| Compound | Case | Theory | Result |
|---|---|---|---|
| SiHCl$_3$ + CH$_3$SH → SiCl$_3$SCH$_3$ + H$_2$ (gas-phase protonolysis) | - | ωB97X-D3(BJ) | H–H bond distance (new bond, second product) 0.76 Å; second-product Mayer bond order for the new H-H bond 1.00 |
| transition state of the gas-phase protolysis MoHCp2F + HF → MoCp2F2 + H2 | singlet path | ωB97X-D3(BJ) | H–H bond-forming distance 0.81 Å; Mayer bond order of the forming H-H bond 0.74 |
| RuHCl$_3$ + H$_2$ → RuH$_2$Cl$_2$ + HCl (gas-phase protonolysis) | - | ωB97X-D3(BJ) | length of the reacting H–H bond in the second reactant 0.76 Å; Mayer bond order of the reacting H–H bond in the second reactant 1.00 |
| the transition state of the gas-phase protolysis MoH2(EtCp)2 + HCOOH → MoH(EtCp)2(HCOO) + H2 | singlet path | ωB97X-D3(BJ) | H–H bond-forming distance 0.78 Å; Mayer bond order of the forming H-H bond 0.80 |
| gas-phase MoHCl$_4$ + AlH$_3$ ligand-exchange product complex before dissociation into MoH$_2$Cl$_3$ and AlH$_2$Cl | doublet | ωB97X-V | H···H separation in the additional bonding interaction between the two reactants 1.00 Å; Mayer bond order of the additional H–H bond between the two reactants 0.38; net charge of the first reactant fragment from Hirshfeld population analysis -0.13 e; net spin population on the first reactant fragment 1.00 |
| the reactant complex of the gas-phase protolysis SiH(N(CH3)2)(OH)2 + H2O → Si(N(CH3)2)(OH)3 + H2 | singlet | ωB97X-D3(BJ) | interatomic distance for the H-H bond made in the reaction 3.93 Å; Mayer bond index for the H-H bond formed by the reaction 0.00 |